First-principles data

## amorphous InGaZnO4 of low density (5.24 g/cm³), In atom (neighbours O at 2.10, 2.10, 2.12, 2.19 and 2.23 Å; nearest metal Zn at 2.98 Å; 3.66 Å from the defect) at an O vacancy holding one H (charge 0; as H on metal; the missing O was bonded to 1 In, 1 Ga and 1 Zn; nearest metals Zn at 1.9 Å, In at 2.3 Å, Ga at 3.2 Å, In at 3.7 Å and In at 3.8 Å)
LAK on r2SCAN geometries results
remark: not checked against measurements; a learned potential made the glass; it may ionize in a larger cell; the isotropic part lacks core polarization; this form is never the stable one in HSE06
isotropic hyperfine interaction with the indium-115 nucleus: 436 MHz
A_min(¹¹⁵In) (hyperfine principal value of smallest magnitude): 432 MHz
¹¹⁵In hyperfine interaction along the principal axis of second-strongest coupling: 433 MHz
¹¹⁵In A-tensor principal value (largest by absolute value): 443 MHz